At the rVV10 level, TlSnGaF₆ (P3) (remark: doubtful) shows a unit-cell edge length c of 5.064 Å.